With rev-vdW-DF2, we obtain for monoclinic MgGeTe3 (Pm, no. 6) a mean atomic volume of 30 Å3/atom. Calculations on IrCoNi2Si8 (R3m) (at 6 GPa) with PET-OMat-S (machine-learned potential) yield a mean atomic volume of 13 Å3/atom. Calculations on a two-dimensional crystal of ordered HfTe1.5S1.5 (in-plane εxx = εyy = +1%) with LDA yield a mean density of states in a window of roughly ±0.2 eV centred on EF of 0.219 states/eV per atom. With rSCAN, we obtain for tetragonal perovskite SrRuO3 (I4/mcm, no. 140) a magnetization M of 0.4 μB per atom. Measurements on SrRuO3 (Pnma) find a saturation moment per atom of 0.32 μB.